At the DFT-HSE06 level, Ga2SeS (space group Pnma) shows a computed direct gap E_g^dir of 2.12 eV.